Formula & Symmetry & Theory & Atomic volume [Å^3/atom] \\
\hline
Al3As4B3Sb2 & P3m1 & DFT-r2SCAN & 20 \\
AlCaNi3Zn & P2/m & DFT-HSE06 & 15 \\